- trigonal LiPdGaCl₆ (space group P3̄1c): DFT-PBEsol density of electronic states g(E) within roughly 0.4 eV on either side of the Fermi level 0.483 states/eV per atom
- Ga2PBi (space group R3m): DFT-PBE density of electronic states g(E) within roughly 0.2 eV on either side of the Fermi level 0.170 states/eV per atom, avg. Fermi velocity v_F 4.452 10⁵ m/s
- V6GaSi (space group Pm-3), -1.5% biaxial strain in the (001) plane: MACE-MPA-0 (machine-learned potential) mean atomic volume 12.9 A^3/atom
- cubic Ir (space group Im3̄m): DFT-PBEsol density of electronic states g(E) within roughly 0.2 eV on either side of the Fermi level 1.865 states/eV per atom, avg. Fermi velocity v_F 3.664 10⁵ m/s, spin polarization P close to the Fermi level -11.00 %, largest local spin magnetic moment μ_spin 0.411 μB, energy relative to fcc 667.0 meV per atom
- YTaO4 (space group P-4m2), at 1.5 GPa: HSE06@PBE computed bandgap energy 4.36 eV; vs measured: YTaO4 (phase not stated) at ambient pressure: optical gap = 5.0 eV (luminescence excitation spectrum)
- quartz (SiO₂) (space group P3₂21), biaxial ε_∥ = +1.5%, (112̄0) plane: non-SCC DFTB (tight binding) energy difference ΔE with respect to the unstrained lattice 1.213 meV per atom, average in-plane stress (σ_xx + σ_yy)/2 (tensile > 0) 1.074 GPa
- stannite Ag₂ZnSnS₄, biaxial ε_∥ = +0.8%, (100) plane: DFT-PBEsol mean atomic volume 22.3 A^3/atom
- hexagonal TaNb₂CN₂ (space group P6̄m2): MACE-MPA-0 (machine-learned potential) (remark: without LO-TO splitting) highest phonon wavenumber at q = 0 (without LO–TO splitting) 489 cm-1
- trigonal HfVTiO₆ (space group P3m1), at 15 gigapascals: DFT (LDA) mean atomic volume 8.8 A^3/atom
- monoclinic GeSSe (space group Cc): DFT-PBEsol E_form -0.27 eV atom⁻¹
- tetragonal CuGa₅S₈ (space group P4̄2m): DFT-PBEsol elastic modulus C33 70.60 GPa, elastic modulus C44 36.64 GPa, Voigt-Reuss-Hill Poisson ratio ν_VRH 0.251, polycrystalline longitudinal sound velocity 4.769 km s⁻¹, transverse elastic wave velocity in the polycrystal 2.750 km s⁻¹, Θ_D (elastic) 332.7 K
- orthorhombic SnO (space group Pmn2₁), -1% axial strain in the [001] direction: PBE+D3(BJ) a-axis lattice constant 3.356 Å, calculated density 6.068 g cm⁻³, nearest-neighbor distance averaged over all atoms 2.154 Å, min. O–1NN distance 2.154 Å, average transverse strain 0.219 %; vs measured: unstrained SnO (tetragonal, P4/nmm): density = 6.45 g/cm³ (298 K)
- trigonal PtCuSn₂ (space group P3̄m1), biaxial ε_∥ = -0.8%, (0001) plane: DFT-PBEsol density of electronic states g(E) within roughly 0.2 eV on either side of the Fermi level 0.347 states/eV per atom, avg. Fermi velocity v_F 9.466 10⁵ m/s, average in-plane stress (σ_xx + σ_yy)/2 (tensile > 0) -1.355 GPa
- tetragonal Li₅ClBr₄ (space group I4/mmm): DFT-HSE06 computed bandgap energy 6.30 eV
- Mg7La (space group P4/mmm), -2% biaxial strain in the (001) plane: PBE+SOC (remark: doubtful) density of states at the Fermi level 0.541 states/eV per atom
- hexagonal ZrMoS₄ (space group P6̄m2), biaxial ε_∥ = -0.8%, (0001) plane: PBE+D3(BJ) strain along the (0001) plane normal 0.239 %
- monoclinic BaSrTi₂O₆ (space group Cm): AM05 mean atomic volume 12.4 A^3/atom
- cubic Co₂FeTl (space group Fm3̄m), same cell size and shape as Co₂FeAl: DFT-PBEsol magnetization M 1.25 Bohr magnetons per atom
- monoclinic YSc₂AlN₄ (space group P2/m): PET-OMAD-S (machine-learned potential) lowest zone-center optical phonon frequency (negative if imaginary) -107.0 cm-1
- monoclinic In₂GaN₃ (space group Cc): DFT (LDA) (remark: doubtful: it includes the strain energy of another functional's geometry) E_form -0.33 eV atom⁻¹
- FeNiO2 (space group P4/mmm), -2.25% biaxial strain in the (001) plane: DFT-PBEsol mean atomic volume 9.1 A^3/atom
- monoclinic Ta₂TiVC₄ (space group P2/m), biaxial ε_∥ = +3%, (001) plane: DFT-PBE mean atomic volume 10.8 A^3/atom
- ZnCl2, sheet, -2% biaxial strain in its plane: DFT-PBE lowest zone-center optical phonon frequency (negative if imaginary) 113.2 cm-1
- monoclinic K₂SnGeI₆ (space group Pm): HSE06@PBE computed bandgap energy 2.52 eV